Compound  Space group  Method  Remark  Result
Sc5Ni4Ru  P4/mmm  DFT-r2SCAN  -  formation energy -0.5 eV per atom
Sr2CdReO6  C2/m, no. 12  r2SCAN shifted to the HSE06 gap  -  index of refraction for b-polarized light (589 nm) 1.94; index of refraction at 589 nm along a principal axis tilted 21° from a 2.14; refractive index n for 589 nm light polarised at 56° to the c axis 2.20
CuAg2ZnGa  Imm2  DFT-r2SCAN  -  width of the energy range where the principal components of Re ε differ in sign 0.00 eV; mean ε2 over 800–2500 nm (interband only, no Drude term) 33
K2CuAs  Cmcm, no. 63  r2SCAN+rVV10  -  incompressibility 25 GPa
C12H8MnN2O4  C2/c, no. 15  r2SCAN+rVV10  -  energy above the convex hull 212 meV/atom; cohesive energy (E_coh) 5.38 eV per atom; ρ 1.91 g/cm3
C11H7Cl2NS  P21  r2SCAN+rVV10  -  energy above the convex hull 286 meV/atom; cohesive energy (E_coh) 5.07 eV per atom; ρ 1.67 g/cm3
Sc5Rh2  C2/c, no. 15  DFT-r2SCAN  -  interband contribution to ε_2 at 0.5 eV 82; interband contribution to ε_2 at 0.75 eV 41; interband contribution to ε_2 at 1 eV 24; interband contribution to ε_2 at 1.25 eV 24; interband contribution to ε_2 at 1.5 eV 23; interband contribution to ε_2 at 2 eV 17
Cu7ZnAl4  P-1, no. 2  DFT-r2SCAN  -  interband contribution to ε_2 at 3 eV 15; interband contribution to ε_2 at 5 eV 6.9
RbNiPaS3  Cmcm, no. 63  r2SCAN shifted to the HSE06 gap  -  real part of the refractive index for E ∥ a at 589 nm 3.61; index of refraction for b-polarized light (589 nm) 2.66; n (E ∥ c, λ = 589 nm) 4.11
MnRuIrGe  F-43m  DFT-r2SCAN  -  total magnetic moment per atom 0.0 Bohr magnetons per atom
Dy2HoIn3Te6  C2/m, no. 12  DFT-HSE06  4f levels left out  calculated VBM–CBM gap 0.2 eV
YOF  Pnma  DFT-r2SCAN  -  EFG V_zz (Y) 4.20 ×10²¹ V/m²; EFG asymmetry (Y) 0.92; EFG V_zz (O) -0.68 ×10²¹ V/m²; EFG asymmetry (O) 0.25; O quadrupolar coupling magnitude 0.423 MHz; highest O NQR frequency 0.125 MHz